Calculated properties

Compound; Space group; System; Functional; Remark; Result
orthorhombic Rb3TaSe2Po2; Fmm2; -; LDA; -; electron band mass 0.83 m_e
MnAl5; P-62m; (10-10) surface, 4.0 Å film; GGA-PBEsol; -; magnetization M 0.33 μ_B/atom
triclinic Cs3YF6; P-1; Kr_{i}[0] defect, 30 atoms per supercell, pure elements as reference; SevenNet-0 (machine-learned potential); -; formation energy E_f 2.41 eV
Ti6NiAg3Al2; I4mm; -; HSE; -; computed energy gap 0.00 eV
YAlO3 perovskite; -; Pd_{Al} defect, doped with 12.5% palladium; r²SCAN; -; "cell spin magnetic moment 1 μB; maximum local spin moment 0.606 μB"
orthorhombic Co5NiCu2; Pmm2; Fe_{Co} defect (next to 8 Co and 4 Cu), 1 in every 20 substituted; GGA-PBEsol; -; "electronic DOS in a window of about ±0.4 eV centered on the Fermi energy 1.082 states/eV per atom; spin polarization near E_F -63.25 %; cell spin magnetic moment 34.91 μB; maximum local spin moment 2.507 μB"
(101)-oriented tetragonal SrRuPF surface; P4/nmm; slab thickness = 14.5 Å; r²SCAN+SOC; doubtful: it includes the strain energy of another functional's geometry; E_surf 1.18 J m-2
MgVRuCo; F-43m; neutral Ru-on-Mg antisite, 32-atom cell, from the pure elements; PET-OMat-S (machine-learned potential); -; formation energy E_f 1.07 eV
monoclinic Ca6Si2SO; C2/m; -; r²SCAN; -; electron band mass 0.26 m_e
hexagonal Y5Ge3; P63/mcm; Co_{Ge} defect, doped with 8.33% cobalt; GGA-PBEsol; -; electronic DOS in a window of about ±0.4 eV centered on the Fermi energy 0.717 states/eV per atom
tetragonal CoCu8; I4/mmm; -; r²SCAN; -; magnetization M 0.19 μ_B/atom
orthorhombic HfFeIn5; Pmmm; -; optPBE-vdW; -; "electronic DOS in a window of about ±0.4 eV centered on the Fermi energy 0.580 states/eV per atom; maximum local spin moment 1.659 μB"
monoclinic NbVCo2Ge2; Pm; Ir_{Co} defect (site 1 of 8), 1 in every 16 substituted; MACE-MPA-0+D3(BJ) (machine-learned potential); -; energy of substitution 0.36 eV
YLuF6; Fm-3m; -; optB88-vdW; -; mixing energy relative to LuF3 and YF3 in the Pm-3m structure -1.599 meV per atom
monoclinic Sr3Mg3Ga8; C2/m; Al_{Ga} defect (5-fold site), 1 in every 16 substituted; HSE; -; electronic DOS in a window of about ±0.4 eV centered on the Fermi energy 0.252 states/eV per atom
orthorhombic LaTaN2O; Fmmm; -; r²SCAN; -; E_form -2.25 eV per atom